DFT results

We ran Stillinger-Weber (force field) on ordered Hg0.5Zn0.5Se0.5Te0.5 (space group No. 156) and found that its elastic constant C44 is 20.18 GPa, its Voigt-Reuss-Hill Poisson ratio ν_VRH is 0.328, its longitudinal sound velocity vl (polycrystalline) is 3.414 km/s, its polycrystalline transverse sound velocity is 1.726 km/s and its θD^el is 189.3 K. When ordered InP0.5Sb0.5 (space group No. 160) is calculated with SevenNet-0 (machine-learned potential), the elastic constant C44 is 9.77 GPa. We ran PET-OMAD-S (machine-learned potential) on defect chalcopyrite CdGa2Se4 (space group No. 82) and found that its elastic constant C44 is 28.68 GPa. When SnI2 (space group No. 166) is calculated with rVV10, the elastic constant C44 is 7.16 GPa and the Voigt-Reuss-Hill Poisson ratio ν_VRH is 0.311.